DFT results

crystal	case	functional	remark	result
c-HfO2 (100) slab in vacuum (Fm-3m, 2 cation layers)	symmetry-restricted, without adsorbates	PBEsol on r²SCAN+rVV10 geometries	not checked against measurements; keeps its phase only while its symmetry is held	E_surf (mean of both faces) 2.93 J/m^2; relative energy ΔE referenced to monoclinic P21/c bulk 2529.1 meV per cation; absolute difference in E_vac between the top and bottom surfaces 0.00 eV
freestanding (011)-oriented ZrO2 thin film 4 cation layers thick, cut from the ferroelectric orthorhombic Pca2_1 phase	polarization along c, 1 F⁻ adsorbed on the positive surface and 1 O replaced by F on the negative surface per 38 Å² cell	HSE06 on r²SCAN+rVV10 geometries	not checked against measurements	E_surf (mean of both faces, relative to the crystal and free HF and H2O at 0 K) 0.72 J/m^2; ΔE vs. bulk m-phase (P21/c) and free HF and H2O at 0 K 490.0 meV per cation; ΔE_bulk of the parent phase relative to the m-phase (P21/c) 62.7 meV per cation; vacuum level on the side the polarization points toward minus that on the opposite side 1.92 eV
freestanding Hf0.5Zr0.5O2 membrane with (011) faces and 8 cation layers, derived from the monoclinic P21/c polymorph	alternate-plane Hf/Zr ordering, 2×1 lateral supercell, bare surfaces	r²SCAN+rVV10	not checked against measurements	E_surf (mean of both faces) 1.89 J/m^2; relative energy ΔE referenced to monoclinic P21/c bulk 553.7 meV per cation; absolute difference in E_vac between the top and bottom surfaces 0.00 eV